Calculated properties

Crystal  Space group  Case  Functional  Remark  Result
polar o-HfO2 with 9.38% of the cations replaced by Ni and 4.69% of the O sites left vacant as compensation  -  zero pressure, single Hf29Ni3O61 SQS realization, uniform (no nucleation or domain walls) switching via Pbcm with through-plane O displacement past the cations  r²SCAN+rVV10  -  mean anion displacement relative to the cations 0.763 Å; anion effective charge Z_eff averaged over its displacement -2.01 e
Si(100)-2×1 saturated with coadsorbed OH and H (one pair per dimer, all OH on one side of the row)  -  reaction O-H* + SiH3(NiPr2) → O-SiH3* + HNiPr2 (first ligand exchange), 1.18 nm² supercell  HSE06-D3(BJ)//r²SCAN+rVV10 with a ωB97M-V cluster correction  not checked against measurements  E(pre-reaction complex) − E(surface) − E(gas-phase reactant) -0.71 eV; reaction energy from separated reactants to separated products -0.81 eV; E(adsorbed products before desorption) − E(separated reactants) -1.21 eV; energy required to desorb the gaseous product 0.40 eV
SrAuIn  Pnma  r2SCAN structure, axes b < a < c  LAK + Boltzmann transport with a constant mean free path  not checked against measurements  orbital MR (B ⊥ I, Bλ = 100 T nm, three-axis average) 2.5 %; orbital MR (B ⊥ I, Bλ = 1000 T nm, three-axis average) 63 %; orbital magnetoresistance with field parallel to current (average of three axes, B times mean free path = 100 T nm) 1.0 %; orbital magnetoresistance with field parallel to current (average of three axes, B times mean free path = 1000 T nm) 20 %
surface-hydroxylated anatase TiO2(001) (4.7 OH_t/nm²)  -  C atom (in C2H6In; bonded to 3 H and In; one of 2 alike) of the adsorbed product of the step O-H* + InMe3 → O-InMe2* + CH4, adsorbate coverage of 0.78 per nm²  PBEsol ΔSCF on r²SCAN+rVV10 geometries  not checked against measurements; the real surface's full reconstruction is left out; the product may have lower forms  C 1s core-electron binding energy shift (ΔCEBE) from C attached to 3 H and one In in gaseous Me3In -0.54 eV
an isolated pair of neutral Br and Cs atoms  -  lowest electronic state found, head-on collision, by centre-of-mass energy  scalar-relativistic LDA  not checked against measurements  distance of closest approach r0 at E = 1 eV 2.118 Å; distance of closest approach r0 at E = 3 eV 2.032 Å; distance of closest approach r0 at E = 10 eV 1.836 Å; distance of closest approach r0 at E = 30 eV 1.563 Å; distance of closest approach r0 at E = 100 eV 1.236 Å; distance of closest approach r0 at E = 300 eV 0.946 Å
decomposition of adsorbed AlBr to Al and Br adatoms over aluminum-terminated Al3Ta(110)  -  -  harmonic transition-state theory on rev-vdW-DF2  this method missed its lab check on barriers; the surface itself rearranges; the saddle is mainly another motion than the bond's breaking  log₁₀ of the forward rate constant kf (s⁻¹) at 200 °C 11.4; log₁₀ of the forward rate constant kf (s⁻¹) at 300 °C 11.6; log₁₀ of the forward rate constant kf (s⁻¹) at 400 °C 11.8
cubic GaAs  F-43m  As knock-on, struck atom bonded to 4 Ga, 15.7 eV transferred, single event, 144 atoms per cell, 0 K, initial momentum along [0.17 -1 0.01], 48° off the direction to a bonded atom, Ga lying 4.4 Å downrange at a lateral offset of 1.6 Å  RPBE on r²SCAN geometries  not checked against measurements  stored defect energy after relaxation 6.92 eV
NaCl  Fm-3m  cleavage on the (110) plane, cut between atomic planes 1.98 Å apart, with Na and Cl outermost on both sides  HSE06 on r²SCAN geometries  not checked against measurements  work of cleavage into two relaxed (1×1) surfaces 0.677 J m-2